{"compound": "triclinic Ca2TlInBr5Cl", "space_group": "P1, triclinic", "method": "PBEsol", "V/N [Å^3/atom]": 33.0}
{"compound": "LiAgPb2I6", "space_group": "R3", "method": "r²SCAN", "V/N [Å^3/atom]": 38.2}
{"compound": "MgCdZn3SSe4", "space_group": "Cm", "method": "HSE06", "V/N [Å^3/atom]": 24.2}
{"compound": "tetragonal In4GeSb2Te", "space_group": "I-42m, tetragonal", "method": "optB88-vdW", "V/N [Å^3/atom]": 35.8}
{"compound": "monoclinic Y4Zr3ScP4 (yttrium zirconium scandium phosphide)", "space_group": "C2/m, monoclinic", "method": "r²SCAN", "V/N [Å^3/atom]": 20.8}
{"compound": "Au2Zn3", "space_group": "R-3m", "method": "r²SCAN+D3(BJ)", "V/N [Å^3/atom]": 15.1}
{"compound": "NbOBr2I", "space_group": "C2/m", "method": "r²SCAN+D3(BJ)", "V/N [Å^3/atom]": 28.0}
{"compound": "monoclinic Ag-Sn compound Ag5Sn", "space_group": "C2, monoclinic", "method": "mBEEF", "V/N [Å^3/atom]": 18.2}